Relaxed structures from a DFT study of Ti on Hf's site next to interstitial H in HfZrO4 (Pc); polar orthorhombic phase, Hf and Zr in alternate (001) planes

They can include metastable forms, forms that only their symmetry keeps from distorting, and reference structures, such as a clean host or a free molecule. Many lattices were held, and may come from another functional. Learned potentials proposed many of the starting structures, and made any amorphous part.

A supercell with the defect (1 H, 15 Hf, 64 O, 1 Ti and 16 Zr atoms, charge -3, net moment 2 μB), relaxed in r2SCAN:
97
Lattice="10.5309 0 -0.0159 -0.0154 5.0511 10.1562 5.2654 -10.1022 -0.008" pbc="T T T"
Hf 5.483 -8.919 0.038
Hf 13.36 -6.247 -0.016
Hf 5.448 -3.851 -0.005
Hf 2.828 -1.153 0.021
Hf 8.087 -1.166 0
O 6.703 -5.239 1.237
O 11.981 -5.212 1.218
O 9.323 -4.845 1.238
O 6.69 -0.18 1.234
O 4.075 -4.866 1.257
O 1.471 -0.163 1.293
O 4.108 0.199 1.275
O 9.343 0.184 1.251
O 8.569 -7.213 1.611
O 11.259 -7.893 1.677
O 13.873 -7.227 1.786
O 5.959 -2.901 1.84
O 11.21 -2.877 1.805
O 3.333 -2.193 1.801
O 8.585 -2.15 1.837
O 5.986 -7.934 1.87
Zr 10.335 -6.283 2.478
Zr 5.119 -6.231 2.531
Zr 7.741 -3.874 2.538
Zr 13 -3.872 2.511
Zr 10.402 -1.15 2.535
Zr 5.113 -1.17 2.574
Zr 7.681 1.192 2.564
Zr 2.608 1.321 2.698
O 11.731 -5.268 3.775
O 6.5 -5.248 3.783
O 3.838 -4.881 3.805
O 9.159 -4.892 3.811
O 6.568 -0.288 3.793
O 1.211 -0.162 3.841
O 3.796 0.016 3.787
O 9.136 0.206 3.801
O 9.498 -7.555 3.876
O 12.4 -7.871 4.284
O 12.411 -2.878 4.334
O 15.054 -7.234 4.356
O 7.201 -2.909 4.396
O 4.533 -2.256 4.383
O 9.807 -2.187 4.378
O 1.855 2.203 4.491
Hf 13.301 -6.24 5.036
Hf 8.242 -6.279 5.135
Hf 5.453 -3.926 5.066
Hf 10.681 -3.913 5.06
Hf 2.783 -1.196 5.084
Hf 8.043 -1.156 5.058
Ti 5.436 1.126 5.1
Hf 10.667 1.17 5.069
H 10.147 -6.429 5.575
O 6.656 -5.295 6.324
O 11.967 -5.194 6.313
O 14.575 -4.865 6.315
O 11.887 -0.219 6.32
O 3.941 0.207 6.349
O 9.259 0.21 6.307
O 9.193 -4.644 6.383
O 6.639 -0.258 6.357
O 5.911 -2.91 6.884
O 11.209 -2.881 6.873
O 3.308 -2.172 6.896
O 8.53 -2.096 6.939
O 11.155 2.115 6.943
O 8.564 2.901 6.877
O 5.953 2.126 7.006
O 3.235 2.924 7
Zr 10.336 -6.228 7.515
Zr 15.632 -6.231 7.589
Zr 7.681 -3.851 7.602
Zr 13.011 -3.874 7.6
Zr 10.336 -1.185 7.577
Zr 5.082 -1.135 7.561
Zr 2.441 1.144 7.614
Zr 7.68 1.188 7.578
O 11.759 -5.257 8.851
O 6.478 -5.232 8.904
O 9.105 -4.855 8.898
O 14.39 -4.859 8.879
O 6.466 -0.173 8.884
O 11.753 -0.198 8.871
O 3.846 0.187 8.903
O 9.137 0.227 8.864
O 12.444 -2.868 9.4
O 7.147 -2.835 9.425
O 9.808 -2.185 9.385
O 4.549 -2.191 9.454
O 1.907 2.195 9.473
O 7.205 2.171 9.502
O 4.545 2.872 9.463
O 9.814 2.883 9.456
Hf 10.69 -3.9 10.095
Hf 8.057 -1.137 10.071
Hf 10.708 1.181 10.128

A supercell with the defect (1 H, 15 Hf, 64 O, 1 Ti and 16 Zr atoms, charge -3, net moment 2 μB), relaxed in HSE06:
97
Lattice="10.5309 0 -0.0159 -0.0154 5.0511 10.1562 5.2654 -10.1022 -0.008" pbc="T T T"
Hf 5.489 -8.914 0.046
Hf 13.361 -6.254 -0.009
Hf 5.45 -3.845 0.005
Hf 2.83 -1.162 0.032
Hf 8.09 -1.176 0.01
O 6.719 -5.226 1.246
O 11.995 -5.203 1.22
O 9.339 -4.86 1.249
O 6.713 -0.162 1.232
O 4.088 -4.878 1.264
O 1.491 -0.145 1.299
O 4.131 0.174 1.276
O 9.366 0.169 1.256
O 8.585 -7.237 1.594
O 11.265 -7.886 1.678
O 13.885 -7.246 1.768
O 5.971 -2.883 1.83
O 11.222 -2.858 1.789
O 3.343 -2.212 1.79
O 8.597 -2.165 1.828
O 5.995 -7.913 1.856
Zr 10.329 -6.29 2.492
Zr 5.113 -6.23 2.541
Zr 7.737 -3.87 2.55
Zr 12.993 -3.87 2.518
Zr 10.403 -1.152 2.547
Zr 5.111 -1.176 2.587
Zr 7.687 1.192 2.568
Zr 2.597 1.324 2.706
O 6.469 -5.22 3.777
O 11.709 -5.249 3.773
O 3.814 -4.89 3.808
O 9.141 -4.897 3.819
O 6.561 -0.275 3.779
O 1.189 -0.144 3.846
O 3.767 0.002 3.777
O 9.12 0.203 3.804
O 9.469 -7.542 3.868
O 12.403 -7.845 4.25
O 15.048 -7.237 4.34
O 12.4 -2.863 4.315
O 7.192 -2.896 4.385
O 4.527 -2.261 4.372
O 9.796 -2.191 4.361
O 1.84 2.218 4.473
Hf 13.297 -6.245 5.043
Hf 8.246 -6.285 5.147
Hf 5.449 -3.918 5.08
Hf 10.676 -3.904 5.066
Hf 2.78 -1.198 5.097
Hf 8.034 -1.154 5.064
Ti 5.427 1.14 5.113
Hf 10.663 1.181 5.08
H 10.155 -6.432 5.576
O 6.666 -5.282 6.331
O 11.973 -5.183 6.313
O 14.585 -4.875 6.323
O 11.892 -0.209 6.327
O 9.266 0.201 6.314
O 9.202 -4.656 6.395
O 6.652 -0.252 6.372
O 3.94 0.176 6.369
O 5.928 -2.895 6.876
O 11.221 -2.865 6.856
O 3.322 -2.197 6.887
O 8.545 -2.111 6.922
O 11.17 2.13 6.935
O 8.577 2.884 6.86
O 5.98 2.15 7.025
O 3.251 2.902 6.989
Zr 10.335 -6.232 7.523
Zr 15.629 -6.231 7.597
Zr 13.005 -3.877 7.608
Zr 7.689 -3.849 7.608
Zr 10.334 -1.188 7.581
Zr 5.082 -1.143 7.573
Zr 2.439 1.142 7.626
Zr 7.68 1.187 7.589
O 6.464 -5.221 8.905
O 11.741 -5.245 8.85
O 9.091 -4.866 8.903
O 14.373 -4.875 8.879
O 6.453 -0.165 8.89
O 11.739 -0.187 8.871
O 3.834 0.172 8.908
O 9.124 0.212 8.869
O 12.437 -2.858 9.386
O 7.143 -2.825 9.409
O 4.544 -2.203 9.439
O 9.804 -2.197 9.367
O 9.809 2.87 9.438
O 1.903 2.199 9.462
O 7.205 2.174 9.499
O 4.541 2.861 9.452
Hf 10.688 -3.897 10.105
Hf 8.057 -1.144 10.082
Hf 10.709 1.183 10.136

A supercell with the defect (1 H, 15 Hf, 64 O, 1 Ti and 16 Zr atoms, charge -3, net moment 2 μB), relaxed in PBEsol:
97
Lattice="10.5309 0 -0.0159 -0.0154 5.0511 10.1562 5.2654 -10.1022 -0.008" pbc="T T T"
Hf 5.479 -8.917 0.041
Hf 13.359 -6.246 -0.013
Hf 5.446 -3.85 -0.006
Hf 2.827 -1.154 0.019
Hf 8.086 -1.165 -0.003
O 6.698 -5.239 1.246
O 11.978 -5.21 1.227
O 9.319 -4.846 1.244
O 4.072 -4.866 1.264
O 1.475 -0.16 1.305
O 6.686 -0.185 1.251
O 4.105 0.202 1.282
O 9.341 0.18 1.258
O 8.568 -7.208 1.633
O 11.261 -7.888 1.675
O 13.873 -7.23 1.787
O 5.966 -2.893 1.829
O 11.217 -2.872 1.8
O 3.341 -2.195 1.797
O 8.59 -2.159 1.827
O 5.985 -7.933 1.867
Zr 10.333 -6.285 2.481
Zr 5.115 -6.232 2.533
Zr 7.736 -3.875 2.538
Zr 12.998 -3.873 2.513
Zr 10.396 -1.154 2.535
Zr 5.112 -1.165 2.572
Zr 7.67 1.192 2.57
Zr 2.603 1.311 2.69
O 6.497 -5.25 3.789
O 11.737 -5.282 3.783
O 3.837 -4.884 3.81
O 9.154 -4.895 3.812
O 6.555 -0.287 3.825
O 1.215 -0.168 3.845
O 3.809 0.026 3.798
O 9.137 0.197 3.805
O 9.539 -7.571 3.909
O 12.391 -7.896 4.303
O 15.049 -7.24 4.347
O 12.409 -2.886 4.329
O 7.199 -2.909 4.385
O 4.527 -2.259 4.369
O 9.806 -2.198 4.369
O 1.861 2.204 4.471
Hf 13.303 -6.243 5.04
Hf 8.24 -6.276 5.132
Hf 5.452 -3.926 5.066
Hf 10.681 -3.931 5.064
Hf 2.785 -1.2 5.078
Hf 8.054 -1.161 5.061
Ti 5.463 1.111 5.105
Hf 10.672 1.168 5.067
H 10.165 -6.379 5.553
O 6.655 -5.293 6.335
O 11.97 -5.196 6.329
O 14.572 -4.865 6.321
O 11.894 -0.217 6.328
O 3.956 0.229 6.34
O 9.263 0.211 6.316
O 9.188 -4.639 6.401
O 6.632 -0.256 6.363
O 5.912 -2.904 6.879
O 11.211 -2.878 6.873
O 3.312 -2.169 6.887
O 8.531 -2.097 6.939
O 5.948 2.13 6.938
O 11.166 2.124 6.932
O 8.571 2.898 6.876
O 3.25 2.918 6.983
Zr 10.333 -6.217 7.51
Zr 15.627 -6.229 7.589
Zr 13.008 -3.867 7.602
Zr 7.67 -3.848 7.607
Zr 10.333 -1.183 7.58
Zr 5.074 -1.129 7.557
Zr 2.439 1.146 7.613
Zr 7.671 1.191 7.572
O 11.756 -5.254 8.858
O 6.474 -5.231 8.912
O 9.104 -4.855 8.902
O 14.386 -4.856 8.883
O 6.465 -0.172 8.887
O 11.75 -0.197 8.876
O 3.843 0.188 8.904
O 9.132 0.229 8.866
O 12.442 -2.866 9.397
O 7.149 -2.836 9.429
O 4.546 -2.189 9.445
O 9.804 -2.182 9.386
O 4.541 2.869 9.442
O 9.809 2.883 9.448
O 1.904 2.197 9.461
O 7.192 2.179 9.472
Hf 10.69 -3.898 10.095
Hf 8.058 -1.132 10.074
Hf 10.707 1.181 10.128

A supercell with the defect (1 H, 15 Hf, 64 O, 1 Ti and 16 Zr atoms, charge -3, net moment 2 μB), relaxed in RPBE:
97
Lattice="10.5309 0 -0.0159 -0.0154 5.0511 10.1562 5.2654 -10.1022 -0.008" pbc="T T T"
Hf 5.475 -8.92 0.032
Hf 2.826 -1.15 0.01
Hf 8.084 -1.164 -0.009
O 6.681 -5.255 1.232
O 11.962 -5.223 1.218
O 9.303 -4.831 1.231
O 6.666 -0.199 1.239
O 4.055 -4.853 1.253
O 1.455 -0.175 1.294
O 4.084 0.22 1.275
O 9.319 0.198 1.252
O 8.551 -7.197 1.633
O 11.255 -7.896 1.683
O 13.861 -7.216 1.809
O 11.2 -2.888 1.824
O 3.322 -2.181 1.818
O 5.972 -7.951 1.893
O 5.948 -2.914 1.855
O 8.573 -2.144 1.853
Zr 10.332 -6.278 2.466
Zr 5.116 -6.23 2.521
Zr 7.735 -3.882 2.526
Zr 12.997 -3.877 2.502
Zr 10.395 -1.148 2.524
Zr 5.109 -1.165 2.562
Zr 7.667 1.187 2.564
Zr 2.605 1.309 2.681
O 6.52 -5.277 3.78
O 11.745 -5.298 3.771
O 3.852 -4.87 3.796
O 9.169 -4.884 3.797
O 6.567 -0.305 3.801
O 1.227 -0.183 3.831
O 3.82 0.036 3.791
O 9.146 0.212 3.793
O 9.54 -7.561 3.893
O 12.408 -7.912 4.32
O 12.431 -2.905 4.347
O 15.069 -7.219 4.371
O 7.22 -2.932 4.406
O 4.547 -2.242 4.392
O 9.828 -2.175 4.392
O 1.879 2.18 4.501
Hf 13.302 -6.243 5.031
Hf 8.246 -6.278 5.124
Hf 5.456 -3.932 5.054
Hf 10.684 -3.925 5.053
Hf 2.787 -1.199 5.071
Hf 8.052 -1.163 5.053
Ti 5.444 1.113 5.085
Hf 10.672 1.165 5.058
H 10.157 -6.405 5.565
O 6.644 -5.307 6.324
O 11.961 -5.204 6.318
O 14.562 -4.853 6.311
O 6.625 -0.261 6.345
O 11.881 -0.229 6.317
O 3.94 0.238 6.333
O 9.25 0.223 6.305
O 9.18 -4.63 6.378
O 5.897 -2.915 6.898
O 11.2 -2.891 6.894
O 3.297 -2.154 6.911
O 8.554 2.913 6.9
O 8.518 -2.083 6.963
O 5.932 2.117 6.985
O 11.148 2.109 6.958
O 3.232 2.938 7.011
Zr 10.335 -6.219 7.506
Zr 5.076 -1.125 7.547
Zr 15.628 -6.226 7.58
Zr 13.011 -3.872 7.591
Zr 7.669 -3.849 7.597
Zr 10.336 -1.18 7.569
Zr 2.44 1.148 7.603
Zr 7.674 1.188 7.562
O 11.771 -5.272 8.846
O 6.486 -5.246 8.899
O 9.115 -4.841 8.886
O 14.403 -4.84 8.873
O 6.475 -0.185 8.87
O 11.764 -0.213 8.864
O 3.855 0.205 8.892
O 9.146 0.246 8.851
O 7.162 -2.855 9.441
O 12.46 -2.887 9.412
O 9.824 -2.163 9.401
O 4.564 -2.168 9.465
O 1.923 2.178 9.483
O 7.214 2.155 9.501
O 4.56 2.892 9.473
O 9.828 2.905 9.471
Hf 10.691 -3.9 10.086
Hf 13.343 -1.194 10.134
Hf 8.058 -1.132 10.059
Hf 5.429 1.198 10.141
Hf 10.706 1.181 10.119
